Computed values

At the RPBE//rev-vdW-DF2 level, the reaction SiF3* → SiF2* + F* on Ru(0001) (remark: not checked against measurements) shows a ΔE of reaction with adsorbates at infinite separation of 0.73 eV.
According to r2SCAN+rVV10, the reaction InMe3 → InMe2* + Me* (dissociative adsorption) on Mo(110) surface, no adsorbates or surface termination groups (surface supercell of 1.12 nm²) (remark: not checked against measurements) has a reaction energy relative to the separated reactants, product at the best site found of -3.34 eV.